Computed values

## reactant complex of the gas-phase protolysis TaH3Cp2 + CH3CH2OH → TaH2(CH3CH2O)Cp2 + H2, singlet
ωB97X-D3(BJ) results
scissile Ta–H bond distance: 1.76 Å
Mayer bond order of the Ta–H bond broken in the reaction: 0.85
scissile H–O bond distance: 0.97 Å
Mayer bond order of the H–O bond broken in the reaction: 0.90
Ta–O distance (bond formed in the reaction): 3.74 Å
MBO of the Ta–O bond that forms in the reaction: 0.00